Simulation summary

additional titanium atom in the amorphous Ru37Ta37N26 matrix, relaxed from the largest voids, mean over sites / r2SCAN (remark: not checked against measurements; a learned potential made the glass) / insertion energy relative to bulk Ti -0.91 eV
diamond cubic Si (Fd-3m), In on Si's site next to interstitial Si, charge 0, spin 1/2, about Cs symmetry, nucleus: Si with 4 Si at 2.36 to 2.37 Å, 4.35 Å from the atom with the most spin, mean of 2 alike / HSE06 (remark: probably depends on the cell's size) / Voronoi spin population of the atom 0.017 electrons / PAW-sphere s spin population of the atom 0.006 electrons / spin-up minus spin-down p occupation in the atom's PAW sphere 0.004 electrons
SiH2(NEt2)2 adsorbed on bare W(110), coverage 0.67 per nm², intact / rev-vdW-DF2 (remark: at best metastable, as a reacted form is lower in r2SCAN+rVV10) / shortest Si-W bond length between adsorbate and surface 2.54 Å
amorphous HfO2 with 6.7 OH/nm², reaction O-H* + HfI4 → O-HfI3* + HI at a full inhibitor layer of butylphosphonic acid (bound by BuPO3H2 + OH* → PC4H10O3* + H2O; 3.3 per nm²), less one molecule per cell,, 1.19 nm² cell / r²SCAN+rVV10 (remark: not checked against measurements; one patch of a glass that a learned potential made) / reaction energy between isolated reactants and isolated products -0.26 eV
Si₂Ge≡Ge• centre near the SiO2/relaxed Si0.5Ge0.5(001) interface, 0.9 Å into the Si0.5Ge0.5 from interface 1, total charge 0, reaction: Ge• + HF → Ge-F + H / HISS (remark: one path at one site in one model; the released atom ends up bonded, not free; the products have a lower arrangement; not checked against measurements) / final-state energy relative to the isolated neutral dangling bond and gas-phase HF 0.35 eV
interstitial O in amorphous InGaZnO4 (cooling rate of 3 × 10¹² K/s), at a site where it rests at charge 0 as a peroxide ion, with O bonded to Zn at 2.08 Å, Ga at 2.20 Å, Zn at 2.21 Å, and O bonded to Ga at 1.93 Å, In at 2.20 Å / DD-PBE0 (remark: a learned potential made the glass; not checked against measurements, and a related check on crystals missed; one site in one model) / trap depth E_c − E_t (2-/0) 1.10 eV / trap level E_t − E_v (2-/0) 2.33 eV
amorphous TiO2 with 4.1 OH/nm², dichlorobis(cyclopentadienyl)hafnium adsorbed, 1.46 nm² cell / r²SCAN+rVV10 (remark: not checked against measurements; one patch of a glass that a learned potential made) / molecular adsorption energy, E(surface + molecule) − E(surface) − E(molecule) -1.42 eV
La2O3 (P-3m1), A-type structure, in tension along [10-10], other stresses relaxed / r2SCAN / min. La-O distance at max. stress (neighbors defined at zero strain) 2.32 Å / d_max(La–O) at peak stress over pairs that are neighbors at zero strain 3.69 Å
reaction Ru(PhEt)(chd)* → Ru(PhEt)* + chd* on Ru(10-15), PhEt: ethylbenzene, chd: 1,3-cyclohexadiene / harmonic transition-state theory on RPBE//rev-vdW-DF2 / log₁₀(k_−1/s⁻¹), reverse step, per site with θ = 1 for each reacting adsorbate, T = 300 °C -0.2 / log10 of the probability of reaction per surface impingement from the gas at 300 °C 0.0
vitreous SiO2, one He atom, at one cell's bottleneck, in a ring of 9 Si and 9 O atoms, centred 2.63 Å from the nearest atom of the undisturbed glass, closest contact He to O 2.66 Å / rev-vdW-DF2 on r²SCAN+rVV10 geometries (remark: not checked against measurements; a learned potential made the glass) / permeation energy barrier ΔE_perm (top of the easiest pathway through the glass, with the free gas as zero) 0.01 eV / E_TS − E_min for diffusion (TS: highest point of the easiest path through the glass, min: lowest-energy site) 0.06 eV
OH/NH-terminated β-Si3N4(0001) (6.0 and 6.0 nm⁻², respectively), ordered monolayer of the silanetriol C18H40O3Si (O-H* + R-Si(OH)3 → O-Si(OH)2R* + H2O, R = octadecyl), 4 molecules per nm², 2 per cell / rev-vdW-DF2 (remark: not checked against measurements; the silanes aren't cross-linked) / monolayer formation energy per molecule from the uncoated substrate and the vapor (negative values favorable) -1.78 eV / energy change per unit area on reaction of the gas with the uncoated surface (negative if energy is released) -7.1 eV/nm²
the reaction AlHCl2* → AlHCl* + Cl* on Al-terminated RuAl(100) / rev-vdW-DF2 / d(Al–Cl) at the transition state for the bond being cleaved 3.40 Å / absolute value of the transition-state imaginary frequency, frozen slab 38 cm^-1 / net QTAIM charge on the adsorbate in the transition state -1.82 e / ΔE_ZPE‡ for the forward reaction -0.03 eV